Simulation summary

## wurtzite-type GaN with scandium substituted on 25% of the cation sites, (0001) film at -1% biaxial strain, one quasi-random Ga36Sc12N48 cell, uniform polarization reversal through the layered hexagonal structure
r²SCAN+rVV10 results
spontaneous polarization (half the charge switched along c): 126.1 μC/cm²
mean travel of the anions relative to the cations: 1.263 Å
effective charge of an anion over its travel: -2.96 e

## wurtzite-type GaN with scandium substituted on 41.7% of the cation sites, (0001) film at +2% biaxial strain, one quasi-random Ga28Sc20N48 cell, uniform polarization reversal through the layered hexagonal structure
DFT-LDA results
spontaneous polarization (half the charge switched along c): 98.1 μC/cm²

## polar o-phase of HfO2 (Pca2₁), (011) film at -2% biaxial strain, uniform polarization reversal with the polar and spacer layers swapping roles
GGA-PBEsol results
remark: not checked against measurements
spontaneous polarization (half the charge switched along c): 58.4 μC/cm²

## wurtzite-type GaN with scandium substituted on 50% of the cation sites, (0001) film at +1% biaxial strain, one quasi-random Ga24Sc24N48 cell, uniform polarization reversal through the layered hexagonal structure
r2SCAN meta-GGA results
spontaneous polarization (half the charge switched along c): 94.9 μC/cm²

## wurtzite-type GaN with gadolinium substituted on 8.33% of the cation sites, (0001) film at -3% biaxial strain, one quasi-random Ga44Gd4N48 cell, uniform polarization reversal through the layered hexagonal structure
GGA-PBEsol results
spontaneous polarization (half the charge switched along c): 140.2 μC/cm²

## wurtzite ZnO with Mg on 50% of the cation sites, (0001) film at -1% biaxial strain, one quasi-random Zn24Mg24O48 cell, uniform polarization reversal through the layered hexagonal structure
GGA-PBEsol results
spontaneous polarization (half the charge switched along c): 85.1 μC/cm²

## wurtzite-type AlN with boron on 16.7% of the cation sites, filling adjoining basal planes sequentially, stress-free, Al40B8N48 cell, uniform polarization reversal through the layered hexagonal structure
GGA-PBEsol results
spontaneous polarization (half the charge switched along c): 144.2 μC/cm²

## wurtzite-type Al0.67Sc0.33N with gallium substituted on 8.33% of the cation sites, (0001) film at -2% biaxial strain, one quasi-random Al28Sc16Ga4N48 cell, uniform polarization reversal through the layered hexagonal structure
r2SCAN meta-GGA results
spontaneous polarization (half the charge switched along c): 124.1 μC/cm²